r2SCAN+rVV10 run on clean silicon (100) surface with p(2×2) dimer buckling, band of the rock of CH3 bonded to C (mixed with the C-C stretch of CH3 bonded to C; rock of CH3 bonded to N; the 2nd highest in wavenumber of 4 such; 5 modes per cell) at the reacting site after the step Hf(NEtMe)4 → Hf(NEtMe)3* + NEtMe*, simulation cell of 1.2 nm² (remark: the product may have lower forms) finished: contrib. of named motion to band = 39 %
r2SCAN+rVV10 run on a-SiO₂ (4.1 OH/nm²), band of the antisymmetric deformation of CH3 bonded to C (mixed with the scissor of CH2 bonded to C and N; antisymmetric deformation of CH3 bonded to N; 6 modes per cell) at the reacting site after the step O-H* + Hf(NEtMe)4 → O-Hf(NEtMe)3* + HNEtMe, simulation cell of 1.5 nm² (remark: one small patch, and a learned potential made the glass; the product may have lower forms) finished: contrib. of named motion to band = 73 %